DFT results

compound & symmetry & method & remark & result \\
\hline
Rb$_2$SrSn$_2$S$_4$ & C2/m & DFT-PBEsol & doubtful & reciprocal of the direction-averaged inverse hole effective mass 0.507 m_0 \\
Pt$_3$AuZn$_4$ & P4/mmm & SCAN+rVV10 & - & DOS within ~0.2 eV of E$_F$ 0.232 states/eV per atom \\